{"formula": "LaRh2Zn4", "sg": "P4_2/mnm", "xc": "r2SCAN", "electron-phonon coupling parameter λep": 0.39, "share of the total EPC constant due to the three lowest-frequency phonon branches [%]": 25, "superconducting critical temperature Tc [K]": 0.13, "anisotropic superconducting transition temperature [K]": 0.14, "Tc^McMillan [K]": 0.16, "Tc^AD [K]": 0.16}
{"formula": "SrMnOSe", "sg": "P21/m", "xc": "r2SCAN", "Sr-projected mean phonon frequency [cm-1]": 128, "Mn-projected mean phonon frequency [cm-1]": 181, "O-projected mean phonon frequency [cm-1]": 384, "Se-projected mean phonon frequency [cm-1]": 126}
{"formula": "Li4Ca3Si2N6", "sg": "C2/m", "xc": "r2SCAN", "remark": "without LO-TO splitting", "ω_max(Γ) [cm-1]": 894}
{"formula": "wolframite InTaO4", "case": "at 300 K", "xc": "r2SCAN", "a-axis phonon thermal conductivity κph [W/(m·K)]": 13, "κ_lat (b axis) [W/(m·K)]": 9.5, "lattice thermal conductivity along the c axis [W/(m·K)]": 16}